DFT results

amorphous SiO₂ surface model (OH coverage = 4.1 nm⁻²), band of the Si-O stretch of OH bonded to Hf and Si (one mode per cell) at the reacting site before the step O-H* + (O)2HfCl2* → (O)3HfCl* + HCl (earlier: HfCl4 binds at O-H and loses Cl as HCl, then the grafted group loses Cl as HCl to another O-H), supercell cross-section 1.5 nm² by PBEsol (remark: such values missed their lab check in r2SCAN+rVV10; one small patch, and a learned potential made the glass) → harmonic wavenumber 794 cm-1
β-Si3N4(0001) with 6.0 NH2 and 6.0 NH per nm², band of the antisymmetric Si-N stretch of NH2 bonded to two Si (one mode per cell) at the reacting site after the step N-H* + MoF6 → N-MoF5* + HF, 1.5 nm² cell by PBEsol (remark: such values missed their lab check in r2SCAN+rVV10; other bonds also changed, which the equation doesn't show; the product may have lower forms; less sure, as it couples to atoms that were held) → harmonic wavenumber 730 cm-1
hydrogen-terminated silicon (100)-(2×1) with one hydrogen atom at each end of every dimer, band of the bend of BH bonded to B and Si (mixed with the torsion of BH2 bonded to B; wag of BH2 bonded to B; the lower in wavenumber of 2 such; one mode per cell) at the reacting site after the step Si-H* + B2H6 → Si-B2H5* + H2, supercell cross-section 1.2 nm² by rev-vdW-DF2 (remark: the product may have lower forms) → harmonic wavenumber 829 cm-1